Calculated properties

Task: estimate the PBEsol result for MoTi3Si2 (No. 42) (+2% axial strain in the [010] direction).
Answer: lowest optical phonon at the zone centre (negative if imaginary) 162.8 cm⁻¹

Q: What does PBEsol give for CaO3 (No. 41) ((001) biaxial strain, ε = +1.5%)?
A: The lowest optical phonon at the zone centre (negative if imaginary) is 85.14 cm⁻¹, the mean electronic relative permittivity is 3.256 and the long-wavelength refractive index (mean over directions) is 1.805.

Task: estimate the r2SCAN result for TaRh2 (Cmmm) (+1.6% biaxial strain in the (001) plane, other dimensions held).
Answer: lowest optical phonon at the zone centre (negative if imaginary) 76.97 cm⁻¹

Q: What does r2SCAN give for TiBaN2 (No. 122) (at 5 gigapascals)?
A: The lowest optical phonon at the zone centre (negative if imaginary) is 86.53 cm⁻¹, the mean electronic relative permittivity is 7.059, the long-wavelength refractive index (mean over directions) is 2.657 and the birefringence (extraordinary less ordinary index) is -0.167.

Task: estimate the PBEsol result for CuRhAg2 (No. 99).
Answer: lowest optical phonon at the zone centre (negative if imaginary) 95.19 cm⁻¹

Task: estimate the r2SCAN result for Zn2NiSi (No. 119).
Answer: lowest optical phonon at the zone centre (negative if imaginary) 131.3 cm⁻¹

Q: What does rVV10 give for ordered Zr1.5Ti1.5Te2 (No. 38)?
A: The lowest optical phonon at the zone centre (negative if imaginary) is 60.60 cm⁻¹.

Q: What does PBEsol give for Cu2CdTiS2Se2 (Fmm2)?
A: The lowest optical phonon at the zone centre (negative if imaginary) is 49.40 cm⁻¹.

Task: estimate the PET-OMat-S (machine-learned potential) result for Zn2CdTe3 (No. 156).
Answer: lowest optical phonon at the zone centre (negative if imaginary) 30.86 cm⁻¹

Q: What does vdW-DF2 give for Zn2InNi2Ca (No. 164)?
A: The lowest optical phonon at the zone centre (negative if imaginary) is 56.19 cm⁻¹.

Task: estimate the vdW-DF3-opt2 result for YScPd2 (Fm-3m).
Answer: lowest optical phonon at the zone centre (negative if imaginary) 75.94 cm⁻¹

Q: What does PET-OMat-S (machine-learned potential) give for LaMnSi3 (I4mm)?
A: The lowest optical phonon at the zone centre (negative if imaginary) is 136.6 cm⁻¹.

Task: estimate the PBEsol result for TiWGe2 (No. 187).
Answer: lowest optical phonon at the zone centre (negative if imaginary) 124.1 cm⁻¹, resistivity from phonons at 300 K (in the basal plane) 13.52 μΩ cm, resistivity from phonons at 300 K (along c) 26.92 μΩ cm, electron-phonon coupling constant λ 0.330 and electrons' mean free path at 300 K 8.570 nm

Q: What does HSE06 give for In3VZr2 (No. 166) (keeping the Zr2VAl3 lattice)?
A: The lowest optical phonon at the zone centre (negative if imaginary) is 49.68 cm⁻¹.

Q: What does r2SCAN give for ordered Sn0.5Ge0.5S0.25Te0.75 (No. 160)?
A: The lowest optical phonon at the zone centre (negative if imaginary) is 36.23 cm⁻¹.

Q: What does PBEsol give for ordered ZnS0.4Se0.2Te0.4 (No. 160)?
A: The lowest optical phonon at the zone centre (negative if imaginary) is 32.96 cm⁻¹, the mean lattice thermal conductivity at 300 K is 7.391 W/(m K), the lattice thermal conductivity across the c axis at 300 K is 8.401 W/(m K) and the mean lattice thermal conductivity at 300 K with a single isotope of each element is 7.633 W/(m K).